{"compound": "MgIn2Te4", "space_group": "I-4", "system": "(103) surface", "method": "r²SCAN+rVV10", "surface energy [J/m²]": 0.52}
{"compound": "tetragonal Fe5Co6Al(116) slab", "space_group": "I4/mmm, no. 139", "method": "r2SCAN meta-GGA", "surface energy [J/m²]": 2.67}
{"compound": "YCu2Si2", "space_group": "P4/nmm", "system": "(101) surface", "method": "r2SCAN meta-GGA", "surface energy [J/m²]": 1.46}
{"compound": "cubic Hf6Rh7Ga16(111) slab", "space_group": "Fm-3m, no. 225", "method": "r2SCAN meta-GGA", "surface energy [J/m²]": 1.56}
{"compound": "orthorhombic ScHf3(111) slab", "space_group": "Cmcm, no. 63", "method": "r2SCAN meta-GGA", "surface energy [J/m²]": 1.96}
{"compound": "orthorhombic RbScF4(110) slab", "space_group": "Cmcm, no. 63", "method": "r²SCAN+rVV10", "surface energy [J/m²]": 0.53}
{"compound": "orthorhombic Ag2GeTe3(110) slab", "space_group": "Cmc2_1, no. 36", "method": "r²SCAN+rVV10", "surface energy [J/m²]": 0.33}
{"compound": "orthorhombic TaNiB2(101) slab", "space_group": "Pnma, no. 62", "system": "NSP calculation", "method": "r2SCAN meta-GGA", "surface energy [J/m²]": 3.09}